compound  space group  system  theory  remark  result
Ba4AlSbO8  Cmmm  -  DFT-r2SCAN  -  u_rms(Sb) along a at 298 K 0.057 Å; r.m.s. amplitude of vibration of antimony parallel to the b axis at 298 K 0.059 Å; u_rms of Sb along c at 298 K 0.057 Å; u_rms(O) along a at 298 K 0.086 Å; r.m.s. amplitude of vibration of oxygen parallel to the b axis at 298 K 0.083 Å; u_rms of O along c at 298 K 0.086 Å
CuInTiS4  Imma  n-type carriers  r²SCAN with spin–orbit coupling  The undoped crystal's own electrons and holes change the coefficient by 10 μV/K or more up to 10¹⁹ per cm³ at 300 K, up to 10²⁰ at 600 K and up to 10²⁰ at 900 K, and the second set's often at heavier doping and lower temperature too. Those values, of which some even have their sign reversed, hang on the gap, and on giving electrons and holes the same relaxation time. r2SCAN can close a real gap. HSE06 gives these bands a gap of 0.58 eV  maximum power factor per unit relaxation time (PF/τ) for Seebeck magnitudes ≥ 100 μV/K at 300 K 4.4 ×10¹⁰ W/(m K² s)
MnFe2Co3  P4/mmm  -  DFT-r2SCAN  -  average second-order on-site IFC of Mn atoms 192 N/m; average second-order on-site IFC of Fe atoms 201 N/m; average second-order on-site IFC of Co atoms 197 N/m
LaAsP4  P2_1/m  hole-type charge carriers  HSE06 with spin–orbit coupling  -  peak τ-scaled power factor σS²/τ at 300 K 13 ×10¹⁰ W/(m K² s); peak τ-scaled power factor σS²/τ at 600 K 28 ×10¹⁰ W/(m K² s); peak τ-scaled power factor σS²/τ at 900 K 37 ×10¹⁰ W/(m K² s)